Computed values

| formula | symmetry | system | functional | remark | result |
|---|---|---|---|---|---|
| Ba4Lu6O13 | Iba2 | - | HSE | - | smallest vertical energy difference, up to 5 eV, between the electron band and the next band near the conduction band edge in HSE06 0.98 eV |
| Dy2InTe | R-3m | - | r²SCAN+rVV10 | 4f levels left out | computed E$_g$ 0.0 eV |
| HgCu$_2$SiTe$_4$ | I$\bar{4}$2m, No. 121 | - | HSE06+D3 | - | E$_f$ -0.2 eV atom⁻¹ |
| Ti2SiC | P63/mmc | (10-11) surface | GGA-PBEsol | - | surface formation energy 2.4 J/m^2 |